Computed values

TiN(100) (clean surface), reaction MoCl5 → MoCl5* (between the inhibitors) at a full inhibitor layer of methanethiol (bound by MeSH → CH3S* + ½ H2; 6.2 per nm²), less one molecule per cell,, at a gas pressure of 10 Pa, in a 1.78 nm² simulation cell by transition-state theory on optB88-vdW//r²SCAN+rVV10 (remark: not checked against measurements; from a constrained structure, not a true saddle; its electronic state is in doubt; the adsorbed precursor is ionized, so this holds only at about one per cell; the top may be a constrained point on the way into the layer; with estimated vibrations) → log10 of the rate constant from the adsorbed state in s⁻¹ at 400 °C 11.1
Pt(CH2)(CH3)(CO)2 adspecies on the Si-terminated (011) surface of PtSi (cell axes b < a < c) by optB88-vdW//rev-vdW-DF2 (remark: the same calculation in rev-vdW-DF2 missed its lab check) → formation energy relative to Pt(s), CH4(g), H2O(g) and H2(g) 4.47 eV
the reaction acac* + CH3OH* → Hacac* + CH3O* on Rh(111), Hacac: acetylacetone (enol), acac: acetylacetonate by harmonic transition-state theory on optB88-vdW//rev-vdW-DF2 (remark: the same calculation in rev-vdW-DF2 missed its lab check on barriers) → common logarithm of the rate constant of the back reaction in s⁻¹ per site, at 300 °C and unit coverages 10.6
amorphous In-Ga-Zn-O (In:Ga:Zn = 10:1:1), O atom (of a hydroxyl; neighbours Ga at 2.00 Å (which has 6 O), In at 2.17 Å (4 O); H at 0.970 Å; 0.97 Å from the defect) at interstitial H (charge -1; as a hydroxyl; nearest metals In at 2.6 Å, Ga at 2.6 Å, Ga at 2.8 Å, In at 2.8 Å and In at 3.1 Å) by LAK on r²SCAN geometries (remark: such values missed their lab check; a learned potential made the glass; it may ionize in a larger cell; metals trap two of the electrons, and in HSE06 such forms are almost never as stable as charge +1; includes a lasting rearrangement of the glass; the sign means little, as η is near 1) → NQCC C_Q for ¹⁷O -7.35 MHz, asymmetry parameter of the nuclear quadrupole interaction 0.79
molecular N2 interstitial defect in low-density a-InGaZnO4 (5.53 g/cc), site beside a cavity, molecular N2 when q = 0, no metal–N bond at either end, n-type limit with E_F at the CBM, vs. N2 gas by DD-PBE0 (remark: a learned potential made the glass; not checked against measurements; without dispersion; one site in one model) → defect formation energy, q = 0 0.23 eV
β-Si3N4(0001) covered with NH2 (6.0 nm⁻²) and NH (6.0 nm⁻²), band of the N-H stretch of hydrogen-bonded NH2 bonded to two Si (2 modes per cell) at the reacting site after the step N-MoF5* + N2H4 → N-MoF4(NHNH2)* + HF (earlier: MoF6 binds at N-H and loses F as HF; one surface proton had also moved), in-plane cell area of 1.5 nm² by PBEsol (remark: not checked against measurements; the product may have lower forms) → infrared intensity I_⊥ (per cell, field perpendicular to the surface plane) 190 km/mol
gaseous Zn(NEtMe)2⁻, doublet, anion of: bis(ethylmethylamido)zinc by ωB97X-D3(BJ) (remark: the ion is at best metastable) → min. Zn-N distance (centre to ligand) 1.930 Å, longest center-to-ligand Zn–N distance 1.964 Å, angle N-Zn-N 114 °
amorphous SiN:H containing 20 at.% hydrogen (modeled as Si44N62H26), one NO molecule, at rest in the lowest-energy site of one cell, centered 2.05 Å from the nearest atom of the pristine glass, shortest contact N–H 2.15 Å by r²SCAN+rVV10 (remark: the glass is a bond-switching model; the search can miss sites where the gas takes an electron or reacts) → ω_harm of the guest (highest mode, fixed host) 1850 1/cm, rigid-host harmonic frequency ω of guest mode 2 (in descending order of frequency) 290 1/cm, 3rd highest harmonic frequency of the guest (host atoms fixed) 190 1/cm, 4th highest harmonic normal-mode frequency of the gas species with the glass network fixed 150 1/cm, 5th highest harmonic normal-mode frequency of the gas species with the glass network fixed 110 1/cm, 6th highest harmonic normal-mode frequency of the gas species with the glass network fixed 90 1/cm
ullmannite-type PdSbSe, geometry optimized at the r²SCAN level by r²SCAN + Boltzmann transport with a constant mean free path (remark: this method missed its lab check; the mean Hall coefficient's sign depends on the scattering that is assumed) → ordinary R_H (295 K, B → 0) 4.97 ×10⁻¹⁰ m³/C
Σ13 (31-40) twin boundary in WC-type TaN by PBEsol (remark: not checked against measurements; a lower structure may exist) → E_GB 2.083 J m-2
the gas-phase reaction BH2(OMe) → BH2 + OMe by ωB97M(2)//PBE0-D3(BJ) (remark: not checked against measurements) → bond dissociation enthalpy (BDE) at 298 K 589.1 kJ/mol
NH2⁻ formation via W atom loss upon electron attachment to gas-phase W(NH2) by r²SCAN-D4//ωB97X-D3(BJ) (remark: not checked against measurements; includes a large, rough spin-orbit shift; a ground state's spin is unsure) → thermochemical onset at 0 K 2.78 eV
F_W in WSi2(112) (tetragonal, Si-terminated, site depth 3.1 Å), optimized geometry has F off its nominal site by RPBE on rescaled rev-vdW-DF2 geometries (remark: the same calculation in rev-vdW-DF2 missed its lab check on pure metals) → E_sub (F from HF(g) − ½H2(g), W to W(s)) 3.35 eV, E_seg (vs. equivalent site 5.1 Å deep, negative when this site is preferred) -0.68 eV
rutile GeO2 (space group P42/mnm), vacancy of Ge, charge -1, spin 1/2, about Cs symmetry, nucleus: O with 2 Ge at 1.76 to 1.77 Å, 2.24 Å from the atom with the most spin, mean of 2 alike by r²SCAN on HSE06 geometries (remark: the state is in doubt; in a test radical the isotropic part was over 25% off the all-electron value) → ¹⁷O hyperfine coupling (A_xx + A_yy + A_zz)/3 -52.2 MHz, electron–nuclear dipolar coupling constant T for ¹⁷O (A∥ = A_iso + 2T) -9.35 MHz
gaseous iPrNH2, name: isopropylamine by PBE0-D3(BJ)//ωB97X-D3(BJ) → vertical ionisation energy (VIE) 9.22 eV, AIE 8.46 eV
first transition state in the aqueous oxidation of the Ge-Ge bond of Ge(OH)3-GeH3 (a cluster model of germanium) by peracetic acid, 3 further explicit waters, etchant at 1 mol/L, multistep oxidation; at this point: Ge-O forms by B3LYP-D4/C-PCM → Ge-Ge bond distance (bond to the leaving group) 2.435 Å, magnitude of the imaginary frequency ν‡ 49 1/cm, incipient Ge–O bond length 2.633 Å, ∠(incoming group···central atom–leaving group) 85 °
7 atomic layers of Ti-terminated rocksalt TiN(111) between CsCl-type RhAl(110) leads, written from the bottom layer up, lattice-matched with 6:10:6 surface cells, strains up to 1.7%, close-packed rows misoriented by 19° at the lower interface and 19° at the upper by r²SCAN (remark: an idealized interface) → interface distance d_int between TiN and the bottom RhAl 2.37 Å, d_min(Al-N) between the bottom RhAl and the TiN 3.56 Å, d_min(Al-Ti) between the bottom RhAl and the TiN 2.65 Å, d_min(Rh-N) between the bottom RhAl and the TiN 3.54 Å, d_min(Rh-Ti) between the bottom RhAl and the TiN 2.46 Å
a-Al2O3 with a surface OH coverage of 7.2 per nm², reaction [C4H10O3Si]H* + MoO2Cl2 → [C4H10O3Si]MoO2Cl* + HCl at a full inhibitor layer of butyltrihydroxysilane (bound by Si(nBu)(OH)3 + OH* → SiC4H11O3* + H2O; 3.6 per nm²), less one molecule per cell,, at a gas pressure of 10 Pa, in a 1.11 nm² simulation cell by transition-state theory on HSE06-D3(BJ)//r²SCAN+rVV10 (remark: not checked against measurements; an unconfirmed saddle; one patch of a glass that a learned potential made; the reference layer relaxed to a lower form; the slab has a lower form; with estimated vibrations) → log10 of the rate constant from the adsorbed state in s⁻¹ at 400 °C 5.3
W(NtBu)2(NMe2)2 adsorbed on hydroxylated monoclinic HfO2(-111), with 2.3 terminal OH and 2.3 bridging OH per nm², undissociated, 0.57 molecules/nm² by HSE06-D3//r²SCAN+rVV10 (remark: not checked against measurements; at best metastable, as a reacted form is lower in r2SCAN+rVV10) → E_ads (negative for stable adsorption) -2.19 eV
Cu (110), bare, reaction [C4H9S]* + Hf(NMe2)4 → NMe2* + [C4H9S]Hf(NMe2)3 (Hf(NMe2)4 = tetrakis(dimethylamido)hafnium) at a full inhibitor layer of butanethiol (bound by BuSH → C4H9S* + ½ H2; 5.6 per nm²), at a gas pressure of 10 Pa, in a 1.08 nm² simulation cell by transition-state theory on optB88-vdW//r²SCAN+rVV10 (remark: not checked against measurements; a structure isn't fully relaxed; a surface atom is drawn up, over an unknown barrier; an inhibitor lifts off the surface, over an unknown barrier; from a constrained structure, not a true saddle; includes a rearrangement of the surface; the final products' energy is unknown; the top may be a constrained point on the way into the layer; with estimated vibrations) → log10(net TOF / s⁻¹) at 150 °C, without competing reactions -25.2, log10(net TOF / s⁻¹) at 250 °C, without competing reactions -21.4, log10(net TOF / s⁻¹) at 350 °C, without competing reactions -18.8
vacancy-compensated Nd-doped ZrO2 (monoclinic, P21/c) with 12.5% Nd on cation sites and 3.12% vacancies on O sites, fully relaxed, single Zr28Nd4O62 SQS by HSE06 (remark: not checked against measurements) → shortest cell edge in the pseudocubic setting 5.212 Å, median of the three pseudocubic lattice parameters 5.247 Å, longest pseudocubic axis 5.364 Å
B on Ta's site in amorphous Ru50Ta50, mean over sites by r²SCAN (remark: not checked against measurements; a learned potential made the glass; only 2 sites gave a value) → E_f of the substitutional defect relative to bulk B and bulk Ta 1.14 eV
CH2CH(CH)O adsorbed on Ir(211) by RPBE//rev-vdW-DF2 (remark: the same calculation in rev-vdW-DF2 missed its lab check) → ΔE_f (vs. CH4(g), H2O(g), H2(g)) 4.25 eV
H_i defect in amorphous Ga-Zn oxide, cation ratio Ga:Zn = 2:1, simulation cell of 168 atoms, sample ID 3 by HSE06 (relaxed in HSE06) + transition-state theory with r²SCAN prefactors (remark: a learned potential made the glass; the activation energy is too high, to judge by measurements) → log10 of the defect diffusivity in cm²/s, charge +1, 100 °C -19.0, log10 of the defect diffusivity in cm²/s, charge +1, 200 °C -15.3, log10 of the defect diffusivity in cm²/s, charge +1, 300 °C -13.0, log10 of the defect diffusivity in cm²/s, charge +1, 400 °C -11.3
SiH3N(C(CH3)(NCH3))(CH3) on the CoSi(100) surface terminated by both Co and Si by rev-vdW-DF2 (remark: some starts fell apart, so it may be short-lived) → adsorption zero-point energy difference, adsorbed minus free state 0.04 eV, net Bader charge of the adsorbate -0.21 e, adsorption-induced work function change at a coverage of one adsorbate per 1.17 nm² -1.27 eV, highest harmonic vibrational frequency of the adsorbate 3047 1/cm
Al(CH3)2F adsorbed on Al-terminated Al3Ta(110) by optB88-vdW//rev-vdW-DF2 (remark: the same calculation in rev-vdW-DF2 missed its lab check) → adsorption energy (negative values indicate binding) -1.54 eV, formation energy relative to Al(s), CH4(g), HF(g) and H2(g) -1.88 eV
Au (space group Fm-3m), aluminum on a lattice site by LAK + defect scattering theory → specific residual resistivity (dilute limit) 2.05 μΩ cm per at.%
Mg2Pb (space group Pnma), r2SCAN structure, axes b < a < c by r²SCAN → ballistic-limit conductance per cross-sectional area, current crossing the (111) plane 0.273 ×10¹⁵ S/m²
(21-30) 180° domain wall in wurtzite AlP, IDB*-type boundary kinked every 2½ cells, advancing by displacement of its kinks, biaxially strained by -3% in the plane normal to the polar axis by r²SCAN (remark: not checked against measurements) → domain wall formation energy per unit area 281.8 mJ/m², DW migration barrier (whole wall, one step) 195.5 mJ/m², ΔP (across the wall) 197.1 μC cm⁻²
clean Si(111)-2×2 with adatoms, band of the umbrella of SiH3 bonded to Si (one mode per cell) at the reacting site after the step SiH4(g) → SiH3* + H* (at an adatom and the nearest rest atom (bare Si and bare Si)), in-plane cell area of 1.5 nm² by PBEsol (remark: not checked against measurements; the product may have lower forms) → infrared intensity I_⊥ (per cell, field perpendicular to the surface plane) 71 km/mol
crystalline Si3Ge (P-4m2) with 7.5×10²⁰ cm⁻³ of Sb impurities at 2.08% Si-site occupancy, ordered alloy, periodic array of neutral dopants, site beside 2 Si and 2 Ge, at the undoped r2SCAN lattice, site symmetry mm2, no spin-orbit coupling by r²SCAN (remark: the same calculation in HSE06 missed its lab check; another form is close in energy, and other methods may prefer it; the sampled k-points may miss some valleys) → optical mass m_opt with the donors replaced by host atoms and jellium at the same free-electron count 0.444 m_0, unscreened ω_p of the jellium-compensated pristine host at equal electron concentration 1.53 eV
4H-SiC, nitrogen replacing carbon complexed with phosphorus replacing carbon, 4H polytype, charge 0, on the C site with 4 Si at 1.89 Å and the C site with 4 Si at 1.88 to 1.90 Å, atom: Si with 2 C at 1.87 to 1.88 Å, 1 N at 1.93 Å, 1 P at 2.29 Å and 3 Si at 2.47 to 2.65 Å, 1.9 Å from the defect by PBEsol ΔSCF on r²SCAN geometries (remark: such values missed their lab check; the frozen core may make Si's shifts 10 to 20% too large) → Si 2p XPS chemical shift vs. the equivalent site in the defect-free crystal -0.37 eV, ΔE_B(Si 2p) relative to the perfect-crystal Si site average -0.39 eV